{"compound": "β-silicon nitride", "system": "N vacancy next to Mg incorporated on the Si sublattice, charge-state-specific ground-state geometry", "method": "DD-r2SCAN", "remark": "not checked against measurements", "(+/-) defect level above the top of the valence band [eV]": 1.81, "pressure coefficient of the energy separation from the VBM up to the (+1/-1) level [meV/GPa]": -23, "pressure derivative of the (+1/-1) level depth below the conduction-band minimum [meV/GPa]": 37}
{"compound": "gaseous PdCp(OH)", "system": "name: (cyclopentadienyl)(hydroxo)palladium", "method": "ωB97M-V without VV10//ωB97X-D3(BJ)", "remark": "not checked against measurements; a ground state's spin is unsure", "rotationally averaged electronic polarisability in the static limit [Å3]": 14.5}
{"compound": "Ag(H2O)5+ + C2H2N3- = Ag(C2H2N3)(H2O) + 4 H2O (in aqueous solution)", "system": "ligand, in any protonation state: 1,2,4-triazole", "method": "DLPNO-CCSD(T)/CBS//B3LYP-D4 plus ωB97M-V/SMD solvation with no outer waters", "remark": "the same calculation in ωB97M-V/SMD missed its lab check; the method's mean absolute error on like measurements is 9.5 log units; a structure keeps a stray imaginary mode", "log K for binding at 25 °C": 14.2}
{"compound": "interstitial of Cu within the atomic layer of free-standing single-layer InSe", "method": "r2SCAN+rVV10", "remark": "a shallow level, mostly set by the cell's size; depends on the cell's size; the same atoms are lower as another defect; such values missed their lab check", "(+/0) defect level above the top of the valence band [eV]": 1.68, "(+/0) defect level below the bottom of the conduction band [eV]": 0.39, "vacuum-aligned ε(+1/0) [eV]": -4.59}
{"compound": "aqueous conversion of [Pb(HO2)(OH)(H2O)2] (distorted seesaw, singlet, ligand bound by 1 O, protonated at O) to [Pb(HO2)(OH)(H2O)] (trigonal pyramidal, singlet, ligand bound by 1 O, protonated at O)", "system": "balanced by liquid water; ligand, in any protonation state: peroxide", "method": "LC-ωPBE-D3(BJ)/SMD//B3LYP-D4 with no outer waters", "remark": "not checked against measurements", "change in standard Gibbs free energy at 25 °C [kJ mol⁻¹]": -14.1}
{"compound": "POCl3 adsorbate on the (101) surface of α-cristobalite SiO2 with a single silanol coverage of 4.9 per nm²", "system": "coverage 0.61 × 10¹⁴ cm⁻², molecular state", "method": "HSE06-D3//r2SCAN+rVV10", "remark": "the same calculation in r2SCAN+rVV10 missed its lab check", "E_slab+ads − E_slab − E_ads,free [eV]": -0.78}
{"compound": "gas-phase reaction LuEt3 → LuHEt2 + C2H4", "method": "transition-state theory on ωB97M-V//PBE0-D3(BJ)", "remark": "not checked against measurements; the saddle lies below the separated products", "log10 of the high-pressure-limit rate constant in s⁻¹ at 200 °C": 4.1, "log10 of the high-pressure-limit rate constant in s⁻¹ at 300 °C": 5.6, "log10 of the high-pressure-limit rate constant in s⁻¹ at 400 °C": 6.7}
{"compound": "Σ59 (553)[1-10] symmetric tilt grain boundary in diamond-cubic Ge", "method": "r²SCAN", "remark": "not checked against measurements; may depend on the cell's size", "ideal work of separation referenced to relaxed pristine surfaces [J/m^2]": 2.13}
{"compound": "interstitial H near the Si0.75Ge0.25/Si(001) interface, with the Si0.75Ge0.25 pseudomorphic", "system": "6.8 Å from interface 1 into the Si, q = +1: bonded to 2 Si, q = -1: bonded to 1 Si", "method": "HSE", "remark": "one site in one model; a metastable level; this method missed its lab check; includes rebonding", "vertical transition level relative to the valence band maximum of Si0.75Ge0.25, q = 0 → +1 [eV]": 0.62, "E_rel (q: 0 → +1, after the vertical transition) [eV]": 0.04, "configuration coordinate displacement ΔQ for the +1/0 transition [amu^½ Å]": 5.4}
{"compound": "CaTiO3 (perovskite, 8 f.u.) with Ti-for-Ca substitution (×1) and Ca vacancy (×1)", "system": "lowest arrangement found, stress-free, space group Pmm2, pseudocubic axes a ≤ b ≤ c", "method": "LDA", "remark": "not checked against measurements", "lattice constant a [angstrom]": 3.712, "lattice parameter b [angstrom]": 3.735, "lattice parameter c [angstrom]": 3.807, "Vf.u. [Å3]": 52.77, "average bond angle at anions shared by neighboring octahedra [deg]": 149.4}
{"compound": "the gas-phase reaction [CaBr2]2 → 2 CaBr2", "method": "a collision-limit estimate on ωB97M(2)//PBE0-D3(BJ)", "remark": "not checked against measurements", "upper-bound log10 k(p→∞) at 200 °C, with k in s⁻¹": -5.3, "upper-bound log10 k(p→∞) at 300 °C, with k in s⁻¹": -1.4, "upper-bound log10 k(p→∞) at 400 °C, with k in s⁻¹": 1.4}
{"compound": "c-Ge (Fd-3m) at a substitutional Bi doping level of 3.4×10²⁰ cm⁻³ (atomic fraction 0.781%)", "system": "periodic array of neutral dopants, at the undoped r2SCAN lattice, conduction band edge taken at L", "method": "r²SCAN", "remark": "not checked against measurements", "SOC-induced change in EF − E_CBM (undoped host, rigid-band approximation, same electron concentration) [eV]": 0.000}